[DFT-PBEsol] Hf3SnPb2O9 (P-3m1, no. 164): average electron effective mass = 0.27 mₑ
[GFN1-xTB (tight binding)] Al4As3Sb (R3m, no. 160), +2% (0001) biaxial strain, out-of-plane dimension fixed: strain energy per atom = 8.100 meV per atom, average in-plane stress (tensile positive) = 2.730 GPa
[PBEsol+SOC] TeSe (P4/mmm): average DOS within approximately ±0.2 eV of the Fermi level = 0.541 states/eV per atom, average v_F = 13.76 10⁵ m/s
[DFT (LDA)] HfTe2 (hafnium(IV) telluride) (P-3m1, no. 164), -2% (0001) biaxial strain: computed bandgap = 0.00 eV